Simulation summary

Task: estimate the r2SCAN with HSE06 band edges result for a vacant B site (VB) in orthorhombic CaMgB₁₄ (Imma, orthorhombic) (site 8h at 0 0.14 0.38, in the growth that favours it most).
Answer: formation energy for EF in the middle of the band gap 3.76 eV

Task: estimate the r2SCAN with HSE06 band edges result for a vacant O site (VO) in orthorhombic Ag₂BiO₃ (Pnn2, orthorhombic) (site 4c at 0.11 0.71 0.51, in equilibrium with the phases into which the crystal would decompose) (remark: further charges may be stable).
Answer: formation energy for EF in the middle of the band gap 0.61 eV